H/Ge(111) at a coverage of one H on every top-layer Ge atom, etch step (*Ge)GeH3 + *Ge-H → *Ge + *Ge + GeH4(g) (GeH4 leaving, with a neighbour's H; once the site has reacted with 2 H2), periodic slab with a lateral area of 1.25 nm² by r2SCAN+rVV10 (remark: its k-points omit Γ, so the gap may be too wide) -> E_HOMO − E_vac of the slab before reaction -4.74 eV, position of the slab's lowest empty level prior to reaction, with the vacuum level set to zero -3.20 eV
α-cristobalite SiO₂(101) with 4.9 NH₂ per 100 Å², etch step (*O)3SiF + HF(g) → (*O)2SiF2 + *OH (HF breaking the Si-O back bond, with a neighbouring group of the surface as the proton's relay), periodic slab with a lateral area of 1.63 nm² by r2SCAN+rVV10 (remark: the surface is metastable, as it has a lower form) -> E_HOMO − E_vac of the slab before reaction -5.86 eV, position of the slab's lowest empty level prior to reaction, with the vacuum level set to zero -0.60 eV, out-of-plane dipole change per cell with the reaction products still adsorbed (relative to the surface before reaction, positive outwards) -0.08 e Å